Relaxed structures from a DFT study of As on Ga's site at the Ga core of the perfect 60° dislocation in GaAs (F-43m)

They can include metastable forms and reference structures, such as a clean host or a free molecule. Learned potentials proposed many of the starting structures, and made any amorphous part.

Carriers that the clean core traps (288 As and 288 Ga atoms, charge +1), relaxed in r2SCAN:
576
Lattice="18.9511 -19.7375 -0.8986 22.6495 19.7375 0.508 0 0 16.0337" pbc="T T T"
As 24.822 -0.433 -0.227
As 23.016 -3.708 0.01
Ga 18.337 -2.878 -0.006
Ga 25.323 -2.871 0.014
Ga 23.183 -6.172 0.14
As 16.098 -3.752 0.082
As 20.645 -16.859 0.211
Ga 23.025 -16.025 0.207
As 23.191 -13.558 0.237
As 25.608 -10.274 0.23
Ga 20.93 -9.453 0.222
As 20.876 -6.991 0.161
As 27.959 -6.921 0.206
Ga 16.27 -6.193 0.221
As 30.337 -3.435 0.188
Ga 16.122 -16.037 0.268
As 16.277 -13.582 0.328
Ga 25.555 -12.765 0.252
Ga 18.581 -12.741 0.266
As 18.625 -10.284 0.267
Ga 27.955 -9.44 0.271
Ga 30.301 -5.993 0.272
Ga 14.071 -9.48 0.386
As 14.013 -7.058 0.388
Ga 11.645 -3.016 0.41
As 11.137 -0.643 0.382
As 11.787 -10.288 0.513
Ga 32.878 -2.741 0.495
Ga 9.476 -6.367 0.621
As 7.163 -7.049 0.726
As 9.471 -3.985 0.747
As 40.426 -0.435 0.665
As 33.504 -0.321 0.737
Ga 35.912 0.443 0.692
As 36.46 2.867 0.839
Ga 5.171 -2.855 0.877
Ga 1.197 0.442 1.048
Ga 32.141 3.97 1.01
Ga 34.446 7.044 0.962
As 5.709 -0.439 1.074
Ga 8.133 0.333 1.066
As 8.822 2.745 1.139
As 29.904 3.113 1.148
As 32.132 6.358 1.064
Ga 27.563 7.076 1.244
Ga 29.815 10.281 1.166
Ga 11.357 3.452 1.266
As 11.315 6.002 1.251
Ga 13.651 6.923 1.327
As 13.658 9.444 1.276
As 27.523 9.496 1.26
Ga 16.002 10.27 1.35
Ga 25.332 13.59 1.341
Ga 25.448 3.743 1.416
As 18.405 6.152 1.409
As 25.314 6.188 1.356
Ga 20.711 6.982 1.405
As 20.669 9.444 1.378
Ga 22.973 10.281 1.352
As 23.028 12.739 1.381
As 16.064 12.759 1.355
Ga 18.423 13.556 1.397
As 25.505 16.042 1.422
As 14.446 -0.54 1.544
As 16.253 2.835 1.463
As 23.212 2.86 1.508
Ga 18.556 3.686 1.494
As 18.622 16.021 1.46
Ga 20.996 16.864 1.466
Ga 16.676 0.388 1.668
Ga 23.621 0.42 1.735
As 21.364 -0.44 1.751
As 28.273 -0.36 1.774
As 19.519 -3.715 2.021
Ga 21.797 -2.881 1.984
As 26.605 -3.658 2.063
Ga 14.932 -2.924 2.067
Ga 28.95 -2.773 2.121
Ga 30.27 0.901 2.057
Ga 19.536 -16.023 2.222
Ga 22.041 -12.734 2.241
As 22.095 -10.268 2.229
Ga 24.426 -9.453 2.224
As 17.422 -7.012 2.226
As 24.39 -6.977 2.16
Ga 19.701 -6.171 2.157
Ga 26.718 -6.138 2.186
As 17.199 -16.883 2.26
As 19.711 -13.564 2.264
Ga 15.182 -12.73 2.346
As 29.119 -10.319 2.294
Ga 17.486 -9.459 2.276
As 31.476 -6.888 2.308
As 15.201 -10.295 2.375
Ga 12.873 -6.264 2.409
As 12.748 -3.852 2.395
Ga 10.641 -9.52 2.54
Ga 33.854 -6.123 2.454
As 34.015 -3.638 2.507
As 10.615 -7.122 2.599
Ga 36.451 -2.863 2.57
As 36.968 -0.431 2.688
Ga 39.35 0.42 2.678
Ga 6.075 -6.207 2.754
Ga 8.461 -3.091 2.793
Ga 32.569 0.726 2.782
As 6.16 -3.776 2.857
Ga 35.462 3.789 2.862
As 35.541 6.211 2.946
As 2.27 -0.413 3.047
As 33.171 3.082 2.983
As 9.048 -0.725 3.093
Ga 4.649 0.438 3.076
As 5.205 2.865 3.108
Ga 7.653 3.622 3.137
Ga 30.998 7.116 3.091
As 30.966 9.517 3.148
Ga 28.764 3.904 3.172
As 7.76 6.113 3.162
As 28.718 6.312 3.23
Ga 10.14 6.89 3.234
As 12.668 2.707 3.308
As 24.113 9.456 3.349
Ga 12.488 10.318 3.259
Ga 26.394 10.306 3.28
As 26.426 12.742 3.329
Ga 13.147 0.238 3.427
As 26.6 2.914 3.427
Ga 14.988 3.637 3.424
As 14.879 6.122 3.355
As 21.883 6.159 3.415
Ga 17.206 6.966 3.399
Ga 24.162 7.007 3.364
As 17.18 9.443 3.363
Ga 19.508 10.263 3.381
As 19.572 12.73 3.399
Ga 21.9 13.565 3.394
Ga 24.433 16.891 3.44
As 19.766 2.857 3.523
Ga 22.041 3.703 3.496
As 22.098 16.024 3.461
As 17.899 -0.444 3.72
Ga 20.16 0.411 3.715
Ga 27.046 0.498 3.728
As 24.825 -0.433 3.781
As 23.016 -3.708 4.019
Ga 18.337 -2.878 4.002
Ga 25.323 -2.87 4.022
Ga 23.183 -6.172 4.148
As 16.098 -3.752 4.09
As 20.645 -16.859 4.219
Ga 23.025 -16.025 4.215
As 23.19 -13.558 4.245
As 25.608 -10.275 4.239
Ga 20.93 -9.452 4.23
As 20.876 -6.991 4.17
As 27.959 -6.921 4.215
Ga 16.27 -6.193 4.23
As 30.337 -3.436 4.198
Ga 16.122 -16.036 4.276
As 16.277 -13.582 4.337
Ga 25.555 -12.765 4.26
Ga 18.581 -12.741 4.274
As 18.625 -10.284 4.276
Ga 27.955 -9.441 4.279
Ga 30.301 -5.993 4.281
Ga 14.071 -9.481 4.394
As 14.013 -7.058 4.397
Ga 11.645 -3.016 4.418
As 11.137 -0.643 4.39
As 11.787 -10.289 4.522
Ga 32.875 -2.739 4.504
Ga 9.476 -6.367 4.629
As 7.163 -7.049 4.735
As 40.426 -0.436 4.674
As 33.497 -0.317 4.747
Ga 35.909 0.444 4.702
As 9.471 -3.985 4.755
As 36.46 2.867 4.848
Ga 5.171 -2.855 4.886
Ga 32.14 3.969 5.018
Ga 34.446 7.043 4.971
As 5.709 -0.439 5.082
Ga 8.133 0.333 5.075
Ga 1.197 0.442 5.057
As 8.822 2.745 5.147
As 32.132 6.357 5.072
As 29.904 3.111 5.159
Ga 29.816 10.281 5.174
Ga 11.357 3.452 5.274
As 11.315 6.002 5.259
Ga 13.651 6.923 5.336
Ga 27.563 7.076 5.252
As 13.658 9.444 5.284
As 27.523 9.496 5.268
Ga 25.332 13.59 5.349
Ga 25.449 3.743 5.425
As 18.405 6.152 5.418
As 25.314 6.188 5.364
Ga 20.711 6.982 5.414
As 20.669 9.444 5.386
Ga 16.002 10.271 5.358
Ga 22.973 10.281 5.361
As 23.028 12.739 5.39
As 16.064 12.759 5.363
Ga 18.424 13.557 5.406
As 25.505 16.042 5.43
As 16.253 2.835 5.472
As 23.212 2.86 5.516
Ga 18.555 3.686 5.502
As 18.621 16.022 5.468
Ga 20.995 16.864 5.475
As 14.445 -0.54 5.553
Ga 16.676 0.387 5.677
Ga 23.623 0.421 5.743
As 21.365 -0.44 5.759
As 28.274 -0.358 5.784
As 19.519 -3.715 6.029
Ga 21.797 -2.881 5.992
As 26.605 -3.657 6.071
Ga 14.932 -2.924 6.076
Ga 28.95 -2.772 6.13
Ga 30.267 0.905 6.083
Ga 19.536 -16.023 6.231
Ga 22.041 -12.734 6.249
As 22.095 -10.268 6.237
Ga 24.425 -9.453 6.233
As 17.422 -7.012 6.235
As 24.39 -6.977 6.169
Ga 19.702 -6.17 6.165
Ga 26.718 -6.138 6.194
As 17.199 -16.883 6.269
As 19.711 -13.564 6.272
As 29.119 -10.319 6.302
Ga 17.486 -9.459 6.284
As 31.476 -6.888 6.316
Ga 15.183 -12.729 6.354
As 15.201 -10.295 6.384
Ga 12.873 -6.264 6.418
As 12.748 -3.852 6.403
Ga 10.641 -9.52 6.548
Ga 33.854 -6.123 6.463
As 34.014 -3.638 6.514
As 10.615 -7.122 6.607
Ga 36.45 -2.863 6.578
As 36.968 -0.431 6.696
Ga 39.35 0.42 6.686
Ga 6.075 -6.207 6.763
Ga 8.461 -3.091 6.801
Ga 32.57 0.729 6.798
As 6.16 -3.776 6.866
Ga 35.463 3.789 6.871
As 33.172 3.085 6.992
As 35.541 6.211 6.954
As 9.048 -0.725 7.101
As 2.271 -0.414 7.055
Ga 4.649 0.438 7.085
As 5.205 2.865 7.116
Ga 7.653 3.622 7.146
Ga 30.998 7.116 7.099
Ga 28.763 3.906 7.18
As 7.76 6.113 7.17
As 28.719 6.312 7.24
Ga 10.14 6.89 7.243
As 30.966 9.517 7.156
As 12.668 2.707 7.317
Ga 12.488 10.318 7.267
Ga 26.394 10.307 7.288
As 26.426 12.743 7.337
Ga 13.146 0.238 7.436
As 26.6 2.914 7.436
Ga 14.988 3.637 7.432
As 14.879 6.123 7.364
As 21.882 6.159 7.423
Ga 17.206 6.966 7.408
Ga 24.161 7.007 7.372
As 17.18 9.443 7.371
As 24.113 9.456 7.357
Ga 19.508 10.263 7.39
As 19.572 12.73 7.407
Ga 21.901 13.565 7.403
Ga 24.433 16.891 7.449
As 19.766 2.858 7.532
Ga 22.041 3.703 7.505
As 22.098 16.024 7.47
As 17.899 -0.444 7.728
Ga 20.161 0.411 7.723
Ga 27.045 0.497 7.737
As 24.824 -0.433 7.79
As 23.016 -3.708 8.027
Ga 18.337 -2.878 8.01
Ga 25.323 -2.871 8.031
As 16.098 -3.752 8.099
As 20.645 -16.859 8.227
Ga 23.025 -16.025 8.223
As 25.608 -10.274 8.247
Ga 20.93 -9.452 8.239
As 20.876 -6.991 8.178
As 27.959 -6.921 8.223
Ga 16.27 -6.193 8.238
Ga 23.183 -6.172 8.157
As 30.337 -3.436 8.206
Ga 16.122 -16.036 8.285
As 16.277 -13.582 8.345
As 23.191 -13.558 8.253
Ga 25.555 -12.765 8.268
Ga 18.581 -12.741 8.283
As 18.625 -10.284 8.284
Ga 27.955 -9.44 8.287
Ga 30.301 -5.993 8.289
Ga 14.071 -9.48 8.402
As 14.013 -7.058 8.405
Ga 11.645 -3.016 8.427
As 11.137 -0.643 8.399
As 11.787 -10.288 8.53
Ga 32.876 -2.74 8.512
Ga 9.476 -6.367 8.638
As 7.163 -7.049 8.743
As 40.426 -0.435 8.681
Ga 35.911 0.444 8.712
As 9.471 -3.985 8.764
As 33.501 -0.319 8.757
Ga 5.171 -2.855 8.894
As 36.46 2.867 8.857
Ga 32.14 3.97 9.027
Ga 34.446 7.044 8.979
As 5.709 -0.439 9.091
Ga 8.133 0.333 9.083
Ga 1.197 0.442 9.065
As 32.132 6.358 9.081
As 8.822 2.745 9.155
As 29.904 3.111 9.167
Ga 29.816 10.281 9.182
Ga 11.357 3.452 9.282
As 11.315 6.002 9.268
Ga 13.651 6.923 9.344
Ga 27.563 7.077 9.26
As 13.658 9.445 9.293
As 27.523 9.497 9.276
Ga 25.448 3.742 9.433
As 18.405 6.152 9.426
As 25.314 6.188 9.373
Ga 20.711 6.982 9.422
As 20.669 9.444 9.394
Ga 16.002 10.271 9.366
Ga 22.973 10.281 9.369
As 23.028 12.739 9.398
As 16.064 12.759 9.372
Ga 18.424 13.556 9.414
Ga 25.332 13.59 9.358
As 25.505 16.042 9.438
As 16.253 2.835 9.48
As 23.212 2.86 9.525
Ga 18.556 3.686 9.51
As 18.622 16.022 9.476
Ga 20.996 16.864 9.483
As 14.446 -0.54 9.561
Ga 16.676 0.388 9.685
As 21.364 -0.44 9.768
As 28.275 -0.358 9.793
Ga 23.622 0.42 9.751
As 19.518 -3.715 10.037
Ga 21.796 -2.881 10.001
As 26.605 -3.657 10.08
Ga 14.932 -2.924 10.084
Ga 28.951 -2.772 10.139
Ga 30.27 0.902 10.087
Ga 19.536 -16.023 10.239
As 22.095 -10.268 10.246
Ga 24.426 -9.453 10.241
As 17.422 -7.012 10.243
As 24.39 -6.977 10.177
Ga 19.701 -6.171 10.174
Ga 26.718 -6.138 10.203
As 17.2 -16.883 10.277
As 19.711 -13.564 10.28
Ga 22.041 -12.734 10.258
As 29.119 -10.319 10.311
Ga 17.486 -9.459 10.293
As 31.476 -6.888 10.325
Ga 15.183 -12.73 10.363
As 15.201 -10.295 10.392
Ga 12.873 -6.264 10.426
As 12.748 -3.852 10.412
Ga 33.854 -6.124 10.471
As 34.016 -3.638 10.522
Ga 10.641 -9.52 10.557
As 10.615 -7.122 10.615
Ga 36.451 -2.863 10.586
As 36.969 -0.432 10.705
Ga 39.351 0.42 10.694
Ga 6.075 -6.207 10.771
Ga 8.461 -3.091 10.809
Ga 32.571 0.729 10.806
As 6.16 -3.776 10.874
Ga 35.462 3.789 10.88
As 33.171 3.085 11.001
As 35.541 6.211 10.963
As 9.048 -0.725 11.11
As 2.27 -0.413 11.063
Ga 4.649 0.438 11.093
As 5.205 2.865 11.124
Ga 30.998 7.116 11.108
Ga 7.653 3.622 11.154
Ga 28.762 3.907 11.187
As 7.76 6.113 11.179
As 28.718 6.314 11.247
As 30.966 9.517 11.165
As 12.668 2.707 11.325
Ga 10.14 6.89 11.251
Ga 12.488 10.318 11.276
Ga 26.394 10.307 11.297
As 26.426 12.743 11.346
Ga 13.147 0.238 11.444
As 26.6 2.913 11.444
Ga 14.988 3.637 11.441
As 14.879 6.122 11.372
As 21.883 6.16 11.432
Ga 17.206 6.966 11.416
Ga 24.162 7.007 11.381
As 17.18 9.443 11.379
As 24.113 9.456 11.366
Ga 19.508 10.263 11.398
As 19.572 12.73 11.416
Ga 21.9 13.565 11.411
As 19.766 2.858 11.54
Ga 22.041 3.703 11.513
As 22.098 16.024 11.478
Ga 24.433 16.891 11.457
As 17.899 -0.444 11.737
Ga 20.16 0.411 11.731
Ga 27.045 0.497 11.745
As 24.824 -0.433 11.798
As 23.016 -3.708 12.035
Ga 18.337 -2.878 12.019
Ga 25.323 -2.871 12.039
As 16.098 -3.752 12.107
As 20.645 -16.859 12.236
Ga 23.025 -16.025 12.232
Ga 20.93 -9.452 12.247
As 20.876 -6.991 12.187
As 27.959 -6.921 12.232
Ga 16.27 -6.193 12.246
Ga 23.183 -6.172 12.165
As 30.338 -3.436 12.215
Ga 16.122 -16.037 12.293
As 23.191 -13.558 12.262
Ga 25.555 -12.765 12.277
Ga 18.581 -12.741 12.291
As 18.625 -10.284 12.292
As 25.608 -10.274 12.256
Ga 27.955 -9.44 12.296
Ga 30.301 -5.993 12.298
As 16.277 -13.582 12.354
Ga 14.071 -9.48 12.411
As 14.013 -7.058 12.414
Ga 11.645 -3.016 12.435
As 11.137 -0.643 12.407
As 11.787 -10.288 12.538
Ga 32.879 -2.74 12.52
Ga 9.476 -6.367 12.646
As 40.427 -0.436 12.69
Ga 35.91 0.442 12.72
As 7.163 -7.049 12.752
As 9.471 -3.985 12.772
As 33.499 -0.319 12.766
Ga 5.171 -2.855 12.903
As 36.46 2.866 12.865
Ga 32.139 3.97 13.036
Ga 34.446 7.043 12.987
As 5.708 -0.439 13.099
Ga 8.133 0.333 13.091
Ga 1.197 0.442 13.073
As 32.132 6.358 13.089
As 8.822 2.745 13.164
As 29.902 3.111 13.174
Ga 29.815 10.281 13.191
Ga 11.357 3.452 13.291
As 11.315 6.002 13.276
Ga 27.563 7.077 13.269
As 13.658 9.444 13.301
As 27.523 9.497 13.285
Ga 25.448 3.742 13.442
As 18.405 6.152 13.434
As 25.314 6.188 13.381
Ga 13.651 6.923 13.353
Ga 20.711 6.982 13.431
As 20.669 9.444 13.403
Ga 16.002 10.27 13.375
Ga 22.973 10.281 13.377
As 23.028 12.739 13.406
As 16.064 12.759 13.38
Ga 18.424 13.556 13.422
Ga 25.332 13.59 13.366
As 25.505 16.042 13.447
As 16.253 2.835 13.489
As 23.212 2.86 13.533
Ga 18.556 3.686 13.519
As 18.622 16.021 13.485
Ga 20.996 16.864 13.492
As 14.446 -0.54 13.57
Ga 16.676 0.387 13.694
As 21.364 -0.44 13.776
As 28.275 -0.357 13.803
Ga 23.622 0.421 13.759
As 19.519 -3.715 14.046
Ga 21.797 -2.881 14.009
As 26.605 -3.657 14.088
Ga 14.932 -2.924 14.093
Ga 28.951 -2.77 14.146
Ga 30.268 0.905 14.095
Ga 19.536 -16.023 14.247
Ga 24.426 -9.453 14.249
As 24.39 -6.977 14.186
Ga 19.702 -6.17 14.182
Ga 26.718 -6.138 14.211
As 17.2 -16.883 14.285
As 19.711 -13.564 14.289
Ga 22.041 -12.734 14.266
As 22.095 -10.268 14.254
As 29.119 -10.319 14.319
Ga 17.486 -9.459 14.301
As 17.422 -7.012 14.251
As 31.477 -6.888 14.333
Ga 15.183 -12.729 14.371
As 15.202 -10.294 14.401
Ga 12.872 -6.264 14.435
As 12.748 -3.852 14.42
Ga 33.854 -6.124 14.48
As 34.016 -3.639 14.532
Ga 10.641 -9.52 14.565
As 10.615 -7.122 14.624
Ga 36.451 -2.863 14.595
As 36.97 -0.432 14.712
Ga 39.351 0.42 14.702
Ga 6.075 -6.207 14.78
Ga 8.461 -3.091 14.818
Ga 32.568 0.729 14.815
As 6.16 -3.776 14.882
Ga 35.463 3.79 14.887
As 33.173 3.085 15.009
As 35.541 6.212 14.971
As 9.048 -0.725 15.118
As 2.27 -0.413 15.072
Ga 4.648 0.438 15.102
As 5.205 2.865 15.133
Ga 30.998 7.116 15.116
Ga 7.653 3.622 15.162
Ga 28.762 3.907 15.196
As 7.76 6.113 15.187
As 30.966 9.517 15.173
As 12.668 2.707 15.334
As 28.718 6.313 15.256
Ga 10.14 6.89 15.259
Ga 12.488 10.318 15.284
Ga 26.394 10.307 15.305
Ga 14.988 3.637 15.449
As 14.879 6.122 15.381
As 21.883 6.16 15.44
Ga 17.206 6.966 15.425
Ga 24.162 7.007 15.389
As 17.18 9.443 15.388
As 24.113 9.456 15.374
Ga 19.508 10.263 15.407
As 19.572 12.73 15.424
As 26.426 12.743 15.354
Ga 21.9 13.565 15.42
Ga 13.146 0.238 15.452
As 19.766 2.858 15.549
As 26.599 2.913 15.453
Ga 22.041 3.703 15.521
As 22.098 16.024 15.487
Ga 24.433 16.891 15.466
As 17.899 -0.444 15.745
Ga 20.161 0.411 15.739
Ga 27.043 0.496 15.754
